Simulation summary

A (021) slab of Zr₃TiSn₄O₁₂ (Pm) was studied in r2SCAN meta-GGA, where its surface energy σ equals 0.65 J m⁻². Within r2SCAN meta-GGA, Ti₅In₂Sb (I4/mmm) is found to have an imaginary part of the interband dielectric function averaged over 800–2500 nm of 39.5, an average 700–1350 nm optical absorption per particle volume for a small spherical nanoparticle in water of 4.9 μm² per μm³ and an average 400–700 nm optical absorption per particle volume for a small spherical nanoparticle in water of 16.2 μm² per μm³. Pt2MnSi (Cmcm) was studied in r2SCAN meta-GGA, where its density equals 13.17 g/cm^3, its decomposition energy ΔEd (compound minus competing phases) equals 2 meV/atom, its cohesive energy of the solid equals 5.54 eV per atom and its density of states at the Fermi energy equals 0.23 per eV per atom. LiHf₃S₆ (P-3m1) was studied in r2SCAN+rVV10, where its total magnetic moment per atom equals 0.00 μ_B/atom. A (011) slab of Gd₂Co₂Zn (Immm) was studied in r2SCAN meta-GGA, where its surface energy σ equals 1.16 J m⁻². Within HSE06 hybrid DFT, orthorhombic FeSi₂ is found to have a calculated lowest direct bandgap of 1.69 eV. In the lab, it shows a smallest direct gap of 0.87 eV (β, 298 K, optical measurements). Within Meep, on r2SCAN, Ga₇Pb₂ (P-31m) is found to have an extinction ratio of the wire-grid polariser at a wavelength of 248 nm of 17.6 dB and a wire-grid transmission for the passed polarisation at 248 nm of 58 %. Within DFT (PBEsol), La3V2N6 (I4/mmm) is found to have a smallest principal value of the phonon-limited resistivity tensor at room temperature of 48.39 μΩ cm, a ratio of the resistivity along the least conductive direction to that along the most conductive of 15.82, a phonon-limited electrical resistivity at 77 K from the Ziman formula of 5.70 μΩ cm, a temperature coefficient of the phonon-limited resistivity at room temperature of 0.445 % per K, a Drude transport lifetime τtr at room temperature of 10.0 fs and a Drude plasma frequency ωp from PBEsol of 2.64 eV. Ag₂BeSiTe₄ (I-4) was studied in HSEsol, where its cell volume per atom equals 27.1 A^3/atom. Within linear response in r2SCAN, Sc8N5 (R-3m) is found to have an electron-phonon coupling constant λ of 0.33. Na₂MgGeTe₄ (I-42m) was studied in strained cells' stresses (r2SCAN+rVV10), where its longitudinal elastic constant cl (input to AMSET) equals 36 GPa. Zn₄(P₂S₆)₃ (C2/m) was studied in AMSET without the carriers' screening of phonons (r2SCAN's bands fitted to HSE06's, with spin-orbit coupling), where its μh (AMSET, 900 K) equals 1 cm2/V·s, its peak thermoelectric power factor (PF) for holes calculated with AMSET at 900 K equals 1.7 μW/(cm K²), its AMSET thermopower at 900 K for 10¹⁹ cm⁻³ hole doping equals 493 μV K⁻¹, its dimensionless figure of merit at 900 K, optimized over hole concentration, for an assumed phonon thermal conductivity equals 0.15, its AMSET hole mobility along the second-best axis at 900 K equals 1 cm2/V·s and its polar optical phonon scattering rate of holes in the pure crystal at 900 K equals 423.9 per ps. Within r2SCAN meta-GGA, CaSO3 (Pnma) is found to have a ΔEf of -2.27 eV per atom. As measured, CaSO3 (phase not stated) has a formation enthalpy of -1156 kJ/mol (298 K). Within r2SCAN, at 0 K, by one route, MgZn₄Se₅ (Cmc2₁) is found to have a Psp of 56.0 μC cm⁻². Within Boltzmann equation in r2SCAN, with Ca's mass set to 87.6, CaTi₂O₅ (Pmmn) (temperature: 300, mass of: Ca, mass: 87.6) is found to have an average lattice thermal conductivity at room temperature (BTE, r2SCAN) with the atomic mass of one element changed of 4.97 W/m-K, a lattice thermal conductivity along the most conductive direction at room temperature (BTE, r2SCAN, atomic mass of one element changed) of 7.12 W/m-K, a r2SCAN BTE phonon thermal conductivity κph in the direction of poorest heat conduction at room temperature, with one element assigned a different mass of 3.79 W/m-K, a κL,max/κL,min at room temperature (r²SCAN, BTE, mass of one element modified) of 1.88, a mean phonon thermal conductivity of the isotopically pure crystal at room temperature from the Boltzmann transport equation in r2SCAN, with the mass of one element altered of 5.01 W/m-K and a mean relative phonon linewidth at room temperature (BTE, r2SCAN, one element's mass changed) of 2.15 %. A (001) slab of CaZn₂Ge₂ (I4/mmm) was studied in r2SCAN meta-GGA, where its work function equals 3.35 eV.